ordered Ga0.2Al0.8P (space group R3m, No. 160) | DFT-PBEsol | hole effective mass (harmonic mean over directions): 0.316 m_0 | polycrystalline shear modulus in the Voigt-Reuss-Hill approximation: 46.98 GPa | E_Hill: 119.3 GPa | elastic stiffness coefficient c11: 158.2 GPa | elastic stiffness coefficient c12: 55.49 GPa
Sn3Ge5 (space group Pm) | DFT (LDA) | DOS near EF (about ±0.4 eV): 0.094 states/eV per atom